Si2N2O on Si(001), Si dangling bond (backed by three Si, a centre of the Pb family) near the interface, 0.8 Å into the Si from interface 1, total charge 0, reaction: Si• + HF → Si-F + H by r2SCAN+rVV10 (remark: one path at one site in one model; the released atom ends up bonded, not free; an end point may not be fully relaxed; not checked against measurements) => TS energy referenced to the separated reactants, neutral dangling bond and gas-phase HF 0.88 eV, energy change from the isolated neutral dangling bond and gaseous HF to the final state -0.92 eV, ΔE of reaction, isolated reactants to isolated products 0.39 eV
Ge DB backed by three Ge atoms near the Ge(001)/GeO$_{2}$ interface, 0.9 Å into the Ge from interface 1, total charge 0, reaction: Ge• + HF → Ge-F + H by DFT-r2SCAN (remark: one path at one site in one model; a route with other bond changes is lower; may include a change elsewhere in the stack; not checked against measurements) => TS energy referenced to the separated reactants, neutral dangling bond and gas-phase HF 1.52 eV